Computed values

Task: estimate the r2SCAN+rVV10 result for rhombohedral HgCaO₂ (space group No. 166).
Answer: volume 17.0 Å³ per atom

Q: What does r²SCAN give for orthorhombic ReCa₂H₇ (space group No. 44)?
A: The volume is 10.5 Å³ per atom.

Q: What does r²SCAN give for orthorhombic BiZn₂O₆P (space group No. 62)?
A: The volume is 12.3 Å³ per atom.

Task: estimate the r2SCAN+rVV10 result for orthorhombic Rb₂O₂·2H₂O (space group No. 71).
Answer: volume 12.0 Å³ per atom